Calculated properties

## gaseous ZnH(OEt), name: ethoxohydridozinc
binary-encounter-Bethe (BEB) theory on G0W0 levels//ωB97X-D3(BJ) results
remark: this method missed its lab check
peak electron-impact total ionization cross section (TICS): 10.9 Å²

## amorphous In-Ga-Zn oxide (In:Ga:Zn = 4:2:3), O atom (bonded to 3 In and 1 Zn; 2.62 Å from the defect) at an O vacancy holding one H (charge -1; as H on metal; the missing O was bonded to 2 In and 1 Ga; nearest metals In at 1.8 Å, In at 1.8 Å, Ga at 2.1 Å, In at 3.1 Å and Ga at 3.2 Å)
LAK on r2SCAN geometries results
remark: such values missed their lab check; a learned potential made the glass; it may ionize in a larger cell; metals trap two of the electrons, and in HSE06 such forms are almost never as stable as charge +1
¹⁷O C_Q: -1.54 MHz